Computed values

* atomic P on Ru(10-15): r2SCAN+rVV10//rev-vdW-DF2 (remark: the same calculation in rev-vdW-DF2 missed its lab check) formation energy w.r.t. PH3(g) + H2(g) -3.17 eV
* H adatom on Mo(110) precovered with 15.2 O atoms per nm², surface cell area 1.12 nm²: r2SCAN+rVV10//rev-vdW-DF2 (remark: the same calculation in rev-vdW-DF2 missed its lab check on clean surfaces; the surface itself rearranges) formation energy relative to H2(g) 0.15 eV, change in adsorption energy relative to the clean surface (positive = weaker binding) 0.96 eV